When C on As's site at the coherent twin boundary on (111) in GaAs in F-43m (a rotation twin, charge -1) is calculated with PBEsol on rescaled r2SCAN geometries (VASP) (remark: not checked against measurements; uncertain by about 0.005 eV from the potential step across the fault), the dopant segregation energy at the site closest to the fault plane, taken from the side of the polar fault with the lower dopant energy, negative values meaning segregation is favored is 0.039 eV and the minimum segregation energy over sites near the planar fault, for the side of the polar fault on which the defect has the lower energy, negative if bound to the fault is 0.002 eV.
When Cd on In's site at the intrinsic stacking fault on (111) in InP in F-43m (charge -1) is calculated with r2SCAN (remark: not checked against measurements), the dopant segregation energy at the site closest to the fault plane, taken from the side of the polar fault with the lower dopant energy, negative values meaning segregation is favored is 0.021 eV and the minimum segregation energy over sites near the planar fault, for the side of the polar fault on which the defect has the lower energy, negative if bound to the fault is 0.002 eV.
We ran HSE06 on r2SCAN geometries (VASP) on Ge substituting for In at an intrinsic stacking fault (ISF) on (111) in indium arsenide in F-43m (charge +1) (remark: not checked against measurements; uncertain by about 0.005 eV from the potential step across the fault) and found that its dopant segregation energy at the site closest to the fault plane, taken from the side of the polar fault with the lower dopant energy, negative values meaning segregation is favored is 0.027 eV and its minimum segregation energy over sites near the planar fault, for the side of the polar fault on which the defect has the lower energy, negative if bound to the fault is -0.001 eV.
We ran r2SCAN on V substituting for Ag at an intrinsic stacking fault (ISF) on (111) in silver in Fm-3m (remark: not checked against measurements) and found that its E_seg at the site nearest the fault plane, negative for binding is 0.022 eV and its E_seg at the most stable site near the fault, negative for binding is 0.002 eV.
We ran BEEF-vdW on rescaled rev-vdW-DF2 geometries on a single W_Sc defect 2.6 Å beneath the Sc-terminated ScSi(010) surface (axes c < a < b) (remark: the same calculation in rev-vdW-DF2 missed its lab check on pure metals; run without spin, though it may be magnetic; reference state: run without spin, though it may be magnetic) and found that its seg. energy (ref. like site at depth 4.8 Å, negative favors this site) is 0.18 eV.
When Mg_Al at the (110) APB in nickel monoaluminide in Pm-3m (with a shift of 1/2[1-11], after sliding sideways from the ideal structure) is calculated with r2SCAN (remark: not checked against measurements), the E_seg at the site nearest the fault plane, negative for binding is 0.011 eV and the E_seg at the most stable site near the fault, negative for binding is 0.006 eV.
When C in place of one Ir atom 0.6 Å below the Si-terminated IrSi(011) surface (axes b < a < c, C relaxes off the site) is calculated with rev-vdW-DF2 (remark: this method missed its lab check on pure metals; reference state: a whole plane shifted sideways, so it may depend on the slab's size), the seg. energy (ref. like site at depth 3.5 Å, negative favors this site) is -0.19 eV.
When substitutional S solute on the Se site at a coherent (111) twin boundary in zinc selenide in F-43m (a rotation twin, charge 0) is calculated with HSE06 on r2SCAN geometries (remark: not checked against measurements), the E_seg at the site nearest the fault plane, negative for binding is 0.000 eV and the E_seg at the most stable site near the fault, negative for binding is 0.000 eV.
When Sc-site Zr at the (111) superlattice intrinsic stacking fault in scandium trialuminide in Pm-3m (with a shift of 1/3[-1-12]) is calculated with RPBE on r2SCAN geometries (remark: not checked against measurements), the E_seg at the site nearest the fault plane, negative for binding is 0.079 eV and the E_seg at the most stable site near the fault, negative for binding is 0.017 eV.
We ran PBEsol on rescaled r2SCAN geometries (VASP) on Si substituting for Ru at an intrinsic stacking fault (ISF) on (111) in ruthenium in Fm-3m (remark: not checked against measurements; the reference site may not be converged) and found that its E_seg at the site nearest the fault plane, negative for binding is 0.277 eV and its E_seg at the most stable site near the fault, negative for binding is -0.048 eV.
When As substituting for P at an intrinsic stacking fault (ISF) on (111) in gallium phosphide in F-43m (charge 0) is calculated with PBEsol on rescaled r2SCAN geometries (VASP) (remark: not checked against measurements), the E_seg at the site nearest the fault plane, negative for binding is -0.008 eV.
When one In atom replacing Si at a (6,2) stacking fault (double Shockley type) on the (0001) plane of silicon carbide in P63mc (4H polytype, Zhdanov numbers counted towards the Si face, charge -1) is calculated with r2SCAN (VASP) (remark: not checked against measurements; uncertain by about 0.01 eV from the potential step across the fault), the segregation energy (on the site nearest the fault plane, negative if bound, from the bulk's hexagonal site, from the side of the polar fault on which the guest's energy is lower) is 0.222 eV and the segregation energy (on the lowest site near the fault, negative if bound, from the bulk's hexagonal site, from the side of the polar fault on which the guest's energy is lower) is 0.084 eV.
When Ni replacing Al at the peak of the γ-surface path for a 1/6[11-2] displacement on (111) in aluminum in Fm-3m is calculated with RPBE on r2SCAN geometries (remark: not checked against measurements), the E_seg at the site nearest the fault plane, negative for binding is 0.012 eV and the E_seg at the most stable site near the fault, negative for binding is -0.032 eV.
We ran HSE06 on r2SCAN geometries on Zr replacing Al at the I1 fault, (0001) plane, in aluminum nitride in P63mc (charge +1) (remark: not checked against measurements) and found that its dopant segregation energy at the site closest to the fault plane, taken from the side of the polar fault with the lower dopant energy, negative values meaning segregation is favored is 0.020 eV and its minimum segregation energy over sites near the planar fault, for the side of the polar fault on which the defect has the lower energy, negative if bound to the fault is 0.011 eV.
When V substituting for Cu at an intrinsic stacking fault (ISF) on (111) in copper in Fm-3m is calculated with RPBE on r2SCAN geometries (remark: not checked against measurements), the E_seg at the site nearest the fault plane, negative for binding is 0.017 eV and the E_seg at the most stable site near the fault, negative for binding is -0.004 eV.
When Si-terminated C54-TiSi2(111) with one Ti atom 1.8 Å below the surface replaced by C (axes a < b < c, C relaxes off the site) is calculated with r2SCAN+rVV10 on rescaled rev-vdW-DF2 geometries (remark: the same calculation in rev-vdW-DF2 missed its lab check on pure metals; the clean surface is partly reconstructed; reference state: metastable, as a structure with a displaced host atom lies lower), the seg. energy (ref. like site at depth 4.7 Å, negative favors this site) is -1.18 eV.
When boron substituting for a single nickel atom 0.7 Å beneath the nickel-terminated (100) surface of delta-Ni2Si (axes b < a < c) is calculated with r2SCAN+rVV10 on rescaled rev-vdW-DF2 geometries (remark: the same calculation in rev-vdW-DF2 missed its lab check on pure metals), the seg. energy (ref. like site at depth 3.8 Å, negative favors this site) is -0.12 eV.
We ran RPBE on r2SCAN geometries on Pd replacing Ti at the peak of the γ-surface path for a 1/3[-12-10] displacement on (10-10) in titanium in P63/mmc (remark: not checked against measurements) and found that its E_seg at the site nearest the fault plane, negative for binding is -0.042 eV and its E_seg at the most stable site near the fault, negative for binding is -0.275 eV.
When Mn on In's site at the I2 stacking fault on (0001) in InN in P63mc (charge -1) is calculated with r2SCAN (remark: not checked against measurements), the dopant segregation energy at the site closest to the fault plane, taken from the side of the polar fault with the lower dopant energy, negative values meaning segregation is favored is 0.068 eV and the minimum segregation energy over sites near the planar fault, for the side of the polar fault on which the defect has the lower energy, negative if bound to the fault is -0.003 eV.
We ran RPBE on rescaled rev-vdW-DF2 geometries on one carbon atom incorporated on the cobalt sublattice of CoSi at 0.9 Å below the Co/Si-terminated (100) face (C relaxes off the site) (remark: the same calculation in rev-vdW-DF2 missed its lab check on pure metals; reference state: run without spin, though it may be magnetic) and found that its seg. energy (ref. like site at depth 4.3 Å, negative favors this site) is -1.53 eV.
When substitutional As solute on the Ir site at a coherent (111) twin boundary in iridium in Fm-3m is calculated with RPBE on r2SCAN geometries (remark: not checked against measurements), the E_seg at the site nearest the fault plane, negative for binding is -0.168 eV.
When N on Si's site at the stacking fault on (0001) in TaSi2 in P6222 (with a shift of 1/6[2-1-10]) is calculated with RPBE on r2SCAN geometries (remark: not checked against measurements; the reference site may not be converged; a lower structure may be missing), the E_seg at the site nearest the fault plane, negative for binding is -0.002 eV and the E_seg at the most stable site near the fault, negative for binding is -0.687 eV.
When Mg substituting for B at an intrinsic stacking fault (ISF) on (111) in boron nitride in F-43m (charge -1) is calculated with r2SCAN (remark: not checked against measurements), the dopant segregation energy at the site closest to the fault plane, taken from the side of the polar fault with the lower dopant energy, negative values meaning segregation is favored is -0.475 eV.
We ran PBEsol on r2SCAN geometries on Ni substituting for Au at an intrinsic stacking fault (ISF) on (111) in gold in Fm-3m (remark: not checked against measurements; this method finds another magnetic state) and found that its E_seg at the site nearest the fault plane, negative for binding is 0.078 eV and its E_seg at the most stable site near the fault, negative for binding is 0.005 eV.
We ran BEEF-vdW on rescaled rev-vdW-DF2 geometries on Cl in place of one Ti atom 2.2 Å below the TiN(100) surface (Cl relaxes off the site) (remark: the same calculation in rev-vdW-DF2 missed its lab check on pure metals; metastable, as the impurity lies over 1 eV lower away from the site; reference state: run without spin, though it may be magnetic) and found that its seg. energy (ref. like site at depth 4.2 Å, negative favors this site) is 0.71 eV.
We ran PBEsol on r2SCAN geometries on Mo substituting for Rh at an intrinsic stacking fault (ISF) on (111) in rhodium in Fm-3m (remark: not checked against measurements) and found that its E_seg at the site nearest the fault plane, negative for binding is -0.165 eV.
We ran RPBE on r2SCAN geometries on Fe on Ta's site at the coherent twin boundary on (112) in Ta in Im-3m (after sliding sideways from the ideal structure) (remark: not checked against measurements; this method finds another magnetic state) and found that its E_seg at the site nearest the fault plane, negative for binding is 0.156 eV and its E_seg at the most stable site near the fault, negative for binding is 0.008 eV.
When Sn replacing W at the peak of the γ-surface path for a 1/2[11-1] displacement on (112) in tungsten in Im-3m is calculated with RPBE on r2SCAN geometries (remark: not checked against measurements), the E_seg at the site nearest the fault plane, negative for binding is -1.066 eV.
When Fe on Al's site at the antiphase boundary on (110) in IrAl in Pm-3m (with a shift of 1/2[1-11], after sliding sideways from the ideal structure) is calculated with PBEsol on r2SCAN geometries (remark: not checked against measurements), the E_seg at the site nearest the fault plane, negative for binding is 0.091 eV and the E_seg at the most stable site near the fault, negative for binding is 0.005 eV.
We ran r2SCAN on Sn on Nb's site at the top of the slip by 1/2[1-11] on (110) in Nb in Im-3m (remark: not checked against measurements) and found that its E_seg at the site nearest the fault plane, negative for binding is 0.054 eV and its Δγ per 1% of sites (dilute random solution estimate) is 13.9 mJ/m².
When Zn_Ga at the (11-20) prismatic stacking fault in gallium nitride in P63mc (with a shift of 1/2[1-101], charge -1) is calculated with r2SCAN (remark: not checked against measurements), the E_seg at the site nearest the fault plane, negative for binding is -0.142 eV.
We ran PBEsol on r2SCAN geometries on magnesium on the tungsten sublattice at the (110) stacking fault in tungsten disilicide in I4/mmm (with a shift of 1/4[1-11]) (remark: not checked against measurements) and found that its E_seg at the site nearest the fault plane, negative for binding is 0.088 eV and its E_seg at the most stable site near the fault, negative for binding is -0.207 eV.